DFT results

## GaAl4Sb3As2 (R3m)
WC results
remark: doubtful: it includes the strain energy of another functional's geometry
energy of formation: -0.21 eV/atom